amorphous Si3N4 with surface densities of 4.3 NH2 and 4.3 NH per nm², RuO4 adsorbed on a full inhibitor layer of acetic acid (bound by AcOH + NH2* → C2H3O2* + NH3; 4.3 per nm²), 1.16 nm² cell
functional: optB88-vdW//r²SCAN+rVV10
remark: not checked against measurements; one patch of a glass that a learned potential made; the slab has a lower form
molecular ΔE_ads (negative for binding): -0.72 eV

OH-terminated amorphous Al2O3 (7.2 OH nm⁻²), bis(cyclopentadienyl)dihydridomolybdenum adsorbed, 1.11 nm² cell
functional: r²SCAN+rVV10
remark: not checked against measurements; one patch of a glass that a learned potential made; the slab has a lower form
molecular ΔE_ads (negative for binding): -1.13 eV

clean (0001) facet of Ru, tetrakis(dimethylamido)hafnium adsorbed on a full inhibitor layer of benzotriazole (bound by benzotriazole → C6H5N3*; 1.9 per nm²), less one molecule per cell,, 1.57 nm² cell
functional: rev-vdW-DF2//r²SCAN+rVV10
remark: not checked against measurements
molecular ΔE_ads (negative for binding): -1.96 eV

clean (110) facet of Mo, Mo(C6H6)2 adsorbed on a full inhibitor layer of acetic acid (bound by AcOH → C2H3O* + O* + ½ H2; 3.9 per nm²), 1.54 nm² cell
functional: optB88-vdW//r²SCAN+rVV10
remark: not checked against measurements; a structure isn't fully relaxed
molecular ΔE_ads (negative for binding): -1.33 eV